Simulation summary

## In5As3S3 in Pmm2
DFT-r2SCAN results
volume per atom: 29 Å³ per atom

## NpNi2 in R-3m
PET-OMat-S (machine-learned potential) results
remark: doubtful
enthalpy of formation: -0.1 eV/atom

## Pb4Se3Te in P4mm
GW (G0W0@r²SCAN) results
theoretical smallest direct gap: 0.668 eV

## Zr3NbC2N2 in R-3m
DFT-r2SCAN results
volume per atom: 12 Å³ per atom